DFT results

formula; symmetry; case; method; remark; result
tetragonal CrIrPd6; P4/mmm; -; MS-B86bl; doubtful; "electronic DOS in a window of about ±0.2 eV centered on the Fermi energy 1.295 states/eV per atom; degree of spin polarisation around EF 18.06 %; largest on-site spin moment 3.263 Bohr magnetons"
orthorhombic CaLaIrZn; Amm2; -2.25% [001] uniaxial strain, lateral dimensions fixed; HSEsol+SOC; -; "electronic DOS in a window of about ±0.2 eV centered on the Fermi energy 0.523 states/eV per atom; ⟨vF⟩ 4.092 10⁵ m/s; E(ε) − E(0) 3.371 meV per atom; applied uniaxial stress (σ > 0 for tension) -2.021 GPa"